According to transition-state theory on PBEsol, a single adsorbed Ru atom at a B step on Ru(0001) with a triangular microfacet and an ordered Ge in every third edge site (remark: the same calculation in r2SCAN+rVV10 missed its lab check on barriers; the adatom is metastable, as it's lower once it enters or rearranges the surface; functionals disagree on its spin; the added element's arrangement is assumed) has a hop frequency per pathway along the bottom of the step at 25 °C of 0.30 s⁻¹, a hop frequency per pathway along the bottom of the step at 100 °C of 110 s⁻¹, a hop frequency per pathway along the bottom of the step at 250 °C of 90000 s⁻¹ and a hop frequency per pathway along the bottom of the step at 400 °C of 3.8e+06 s⁻¹.

At the transition-state theory on r2SCAN+rVV10 level, one adsorbed Ir atom at a B-type step (triangular microfacet) of Ir(111) with an alternating Ir–Ta step edge (remark: this method missed its lab check on barriers; the added element's arrangement is assumed) shows a hop frequency per pathway along the bottom of the step at 25 °C of 7.2e-08 s⁻¹, a hop frequency per pathway along the bottom of the step at 100 °C of 0.00055 s⁻¹, a hop frequency per pathway along the bottom of the step at 250 °C of 15 s⁻¹ and a hop frequency per pathway along the bottom of the step at 400 °C of 4200 s⁻¹.

At the transition-state theory on RPBE with r2SCAN+rVV10's prefactor level, a single Cu adatom at an Al-substituted A-type step of Cu(111), with every second edge atom replaced by Al (remark: the same calculation in r2SCAN+rVV10 missed its lab check on barriers; the added element's arrangement is assumed) shows a hop frequency per pathway along the bottom of the step at 25 °C of 2.3e+06 s⁻¹, a hop frequency per pathway along the bottom of the step at 100 °C of 4.1e+07 s⁻¹, a hop frequency per pathway along the bottom of the step at 250 °C of 1.1e+09 s⁻¹ and a hop frequency per pathway along the bottom of the step at 400 °C of 6.8e+09 s⁻¹.

At the transition-state theory on PBEsol level, a single Cu atom adsorbed at a close-packed step of Ta(110) (remark: the same calculation in r2SCAN+rVV10 missed its lab check on barriers) shows a hop frequency per pathway along the bottom of the step at 25 °C of 1.2e+06 s⁻¹, a hop frequency per pathway along the bottom of the step at 100 °C of 2.3e+07 s⁻¹, a hop frequency per pathway along the bottom of the step at 250 °C of 6.4e+08 s⁻¹ and a hop frequency per pathway along the bottom of the step at 400 °C of 4e+09 s⁻¹.

At the transition-state theory on RPBE with PBEsol's prefactor level, one W adatom at the A step of Pt(111), the step with a square microfacet (remark: the same calculation in r2SCAN+rVV10 missed its lab check on barriers; the adatom is metastable, as it's lower once it enters or rearranges the surface; the prefactor is assumed, and may be tenfold off) shows a hop frequency per pathway along the bottom of the step at 25 °C of 1.8e-05 s⁻¹, a hop frequency per pathway along the bottom of the step at 100 °C of 0.056 s⁻¹, a hop frequency per pathway along the bottom of the step at 250 °C of 520 s⁻¹ and a hop frequency per pathway along the bottom of the step at 400 °C of 84000 s⁻¹.

At the transition-state theory on PBEsol level, one adsorbed Rh atom at an A-type step (square, {100}-like step face) on Rh(111) (remark: the same calculation in r2SCAN+rVV10 missed its lab check on barriers) shows a hop frequency per pathway along the bottom of the step at 25 °C of 0.29 s⁻¹, a hop frequency per pathway along the bottom of the step at 100 °C of 130 s⁻¹, a hop frequency per pathway along the bottom of the step at 250 °C of 140000 s⁻¹ and a hop frequency per pathway along the bottom of the step at 400 °C of 6.7e+06 s⁻¹.

At the transition-state theory on RPBE with r2SCAN+rVV10's prefactor level, a single Ru adatom at a close-packed step of W(110) (remark: the same calculation in r2SCAN+rVV10 missed its lab check on barriers) shows a hop frequency per pathway along the bottom of the step at 25 °C of 31 s⁻¹, a hop frequency per pathway along the bottom of the step at 100 °C of 5000 s⁻¹, a hop frequency per pathway along the bottom of the step at 250 °C of 1.7e+06 s⁻¹ and a hop frequency per pathway along the bottom of the step at 400 °C of 4.1e+07 s⁻¹.

According to transition-state theory on r2SCAN+rVV10, an Mo adatom at a close-packed step on Mo(110) with W at alternate step-edge sites (remark: this method missed its lab check on barriers; the slab's magnetism may be an artefact; the added element's arrangement is assumed) has a hop frequency per pathway along the bottom of the step at 25 °C of 0.53 s⁻¹, a hop frequency per pathway along the bottom of the step at 100 °C of 200 s⁻¹, a hop frequency per pathway along the bottom of the step at 250 °C of 170000 s⁻¹ and a hop frequency per pathway along the bottom of the step at 400 °C of 7.2e+06 s⁻¹.